Calculated properties

| Crystal | Space group | Theory | Volume [Å^3/atom] |
|---|---|---|---|
| B1 magnesium selenide | - | r²SCAN+rVV10 | 20.2 |
| Cs2MgAuAs | Cmcm | r2SCAN | 34.3 |